Computed values

Calculations on Ar at an interstitial site in ferroelectric orthorhombic zirconia with DD-RSH-CAM (remark: the carriers may be the host's own; a lower state may be missing; a charge may not be stable; a further charge may be stable; this method missed its lab check) yield a most positive thermodynamically stable charge state of 4 e.

With DFT (r2SCAN), we obtain for interstitial H paired with interstitial N in copper (space group Fm-3m, No. 225) (pair at 2.70 Å in a cell of 108 lattice sites, bridged by 2 host atoms, 6 Cu in the first shell of H, 6 in that of N) a relaxation volume change ΔV_rel on pairing of 0.0 Å3, a maximum displacement d_max of the host atoms of 0.15 Å, a Bader charge on H of -0.29 e, a shortest H-Cu interatomic distance of 1.76 Å, a Bader charge on N of -1.21 e and a shortest N-Cu interatomic distance of 1.91 Å.

Calculations on the elementary step AlHI2* + * → AlI2* + H* on Al3Ti(110) with Al termination with rev-vdW-DF2 (remark: this method puts whole depositions too far uphill) yield a reaction energy with each species adsorbed separately of 0.01 eV.

Calculations on Si-C cleavage by OH⁻(aq) in Si(OH)3-CH2SiH3 (cluster model for SiC or SiCO) (2 extra explicit H2O, [etchant] = 1 M, associative pathway) with ωB97M-V/C-PCM//B3LYP-D4 (remark: this method missed its lab check) yield an overall free-energy barrier ΔG‡ (25 °C, largest climb from the reactants or any earlier minimum) of 86.4 kJ mol⁻¹ and a per-bond log10 TST rate (rate in s⁻¹) for 1 M etchant at T = 25 °C of -2.3.

With r2SCAN+rVV10, we obtain for a Cl atom (in Cl4Ta; bonded to Ta; accepting an H bond from O; one of 2 alike) of reacted TaCl5 (split into Cl4Ta (on In and O) and Cl (on Ga)) on amorphous InGaZnO4 with 6.9 OH per nm² (coverage 0.86 per nm²) (remark: one small patch, and a learned potential made the glass; the surface is metastable, as it has a lower form; other products may be lower) a Cl-Ta bond distance of 2.36 Å, a H···A distance as acceptor A in O–H···A of 2.39 Å and a height relative to the topmost heavy atom of the surface before adsorption of 1.7 Å.

With optB88-vdW//rev-vdW-DF2, we obtain for *AlClF → *AlF + *Cl on the Al/Co-terminated CoAl(110) facet (remark: this method puts whole depositions too far uphill) a reaction energy with each species adsorbed separately of -0.24 eV.

With RPBE-D3//r2SCAN+rVV10, we obtain for atomic N adsorbed on Ge(100)-(2×1), with one Cl on each dimer atom (coverage 0.78 per nm²) (remark: not checked against measurements; distant slab atoms move, so it may depend on the cell's size; a bond of the surface opens) an adsorption energy (negative if bound) of -3.66 eV and an adsorption energy E_ads, with ½ E(N2) as the adsorbate reference of 1.40 eV.

Calculations on TiI4/β-Si3N4(0001) with 6.0 NH2 and 6.0 NH per nm² (molecular adsorption, coverage 0.67 nm⁻²) with rev-vdW-DF2//r2SCAN+rVV10 (remark: not checked against measurements; a bond of the surface opens) yield an adsorption energy (negative if bound) of -0.61 eV.

With r2SCAN+rVV10, we obtain for the reaction Ru(tmm)(CO)3 → Ru(tmm)(CO)2* + CO (Ru(tmm)(CO)3 = tricarbonyl(trimethylenemethane)ruthenium) at a full inhibitor layer of trimethoxy(phenyl)silane (bound by SiPh(OMe)3 + H* → SiC8H11O2* + CH4O; 2.1 per nm²), less one molecule per cell, on OH-terminated amorphous SiO2 (4.1 OH nm⁻²) (in-plane cell area 1.45 nm²) (remark: an unconfirmed saddle; one patch of a glass that a learned potential made; the reference layer relaxed to a lower form; the slab has a lower form) a TS bond length of the reacting Ru–O pair of 2.73 Å and a TS bond length of the reacting Ru–C pair of 2.81 Å.

With G0W0 from r2SCAN + r2SCAN relaxation energies, we obtain for O-site S in cubic scandium oxide (remark: an unsure finite-size correction; the host's gap may be too narrow; not converged with the cell's size; not checked against measurements) a transition level ε(6+/4+) measured from the VBM of 0.94 eV.

With collision-limit rate theory on ωB97M-V//ωB97X-D3(BJ), we obtain for the gas-phase ligand exchange Ti(N(CH3)2)4 + AlH3 → TiH(N(CH3)2)3 + AlH2(N(CH3)2) (remark: not checked against measurements; no saddle was found, and the real rate may be far lower; the pair may be trapped as a complex) an upper bound on log10(k∞/cm³ molecule⁻¹ s⁻¹) at 100 °C of -9.4, an upper bound on log10(k∞/cm³ molecule⁻¹ s⁻¹) at 200 °C of -9.3, an upper bound on log10(k∞/cm³ molecule⁻¹ s⁻¹) at 300 °C of -9.3 and an upper bound on log10(k∞/cm³ molecule⁻¹ s⁻¹) at 400 °C of -9.3.

Calculations on the gas-phase oxidative addition Ru(CO)4 + CH3CH2I → Ru(C2H5)I(CO)4 with transition-state theory with Eckart tunneling on PW6B95-D3(BJ)//ωB97X-D3(BJ) (remark: the same calculation in ωB97M-V missed its lab check on rates; may be far slower at low pressure; backside and radical paths weren't searched) yield a log10 k at 100 °C (high-pressure limit, k in cm³ molecule⁻¹ s⁻¹) of -23.0, a log10 k at 200 °C (high-pressure limit, k in cm³ molecule⁻¹ s⁻¹) of -21.4, a log10 k at 300 °C (high-pressure limit, k in cm³ molecule⁻¹ s⁻¹) of -20.3 and a log10 k at 400 °C (high-pressure limit, k in cm³ molecule⁻¹ s⁻¹) of -19.5.

With r2SCAN molecular dynamics, we obtain for the recoil ejection of SiH2 from the surface of Si(111), with one H on each top Si atom, then modified (added H: 3.5 per nm²) (SiH2 recoiling as a unit along the outward normal, bound to the surface by 2 Si–Si bonds, its Si initially 0.94 Å below the uppermost atom, 1.15 nm² supercell at 0 K) (remark: this method missed its lab check on differences between elements' cohesive energies; the threshold for a recoil of one of its atoms alone could be quite different) a minimum recoil energy for ejection of 6.34 eV and a minimum recoil energy for ejection over the removal energy at frozen geometry of 1.28.

Calculations on a restructured surface of fluorine-containing amorphous HfO2 following uptake of 1.7 HF per nm² (1.20 nm² slab cell) with r2SCAN+rVV10 (remark: a rebuilt layer, which a real surface needn't reach; one patch of a glass that a learned potential made) yield an average Bader charge of added F bonded to 2 Hf, at least one of which lies more than 0.6 Å above it of -0.76 e and a mean fluorine–hafnium bond length for added fluorine that is 2-fold coordinated by hafnium and sits over 0.6 Å below at least one of those atoms of 2.114 Å.

With r2SCAN molecular dynamics, we obtain for the recoil ejection of O from the surface of initially bare TiN(100), then modified (N replaced by O: 2.8 per nm²) (O recoil perpendicular to and away from the surface, site 0.14 Å below the outermost atom, 5 O–Ti surface bonds, cell area 0.71 nm², 0 K) (remark: not checked against measurements) a residual outward Ek of escaped O (est., E_recoil = 9.485 eV) of 0.52 eV and a residual outward Ek of escaped O (est., E_recoil = 11.62 eV) of 2.75 eV.

With r2SCAN+rVV10, we obtain for one Ne atom in fluorine-doped silicate glass (SiOF) with 7 at% F (Si36F8O68 supercell) (at one supercell's bottleneck, ringed by 11 Si and 11 O atoms and centred 2.17 Å from the nearest atom of the empty host, with a closest Ne–O contact of 2.53 Å) (remark: not checked against measurements; the glass is a bond-switching model) an activation energy for permeation, from the gas phase to the top of the easiest path through the glass of 0.16 eV, a diffusion energy barrier ΔE_diff (top of the easiest pathway through the glass, with the lowest-energy site as zero) of 0.31 eV and a ZPVE contribution to the permeation energy barrier of 0.02 eV.